Compound	Case	Theory	avg. Bader charge (3 Te sites, 2.7 Å from defect center) [e]	Te Bader charge (one atom, 2.8 Å from the defect center) [e]	avg. Bader charge (12 Cd sites, 4.6 Å from defect center) [e]
zincblende CdTe	Au at the Cd position (AuCd), charge -1	r2SCAN	-0.43	-0.43	0.59